Computed values

Compound  Space group  Case  Theory  Remark  Result
vanadium niobium tungsten oxide VNbW2O10  P4mm  -  HISS  doubtful  computed maximum gap around the Fermi energy 2.589 eV
Ba4BiI5  Immm  neutral I vacancy (6-fold site), 30-atom cell  DD-RSH-CAM  -  computed E_gap (HOMO-LUMO) 1.174 eV; net spin magnetisation per cell 1 μB; maximum local spin moment 0.068 μB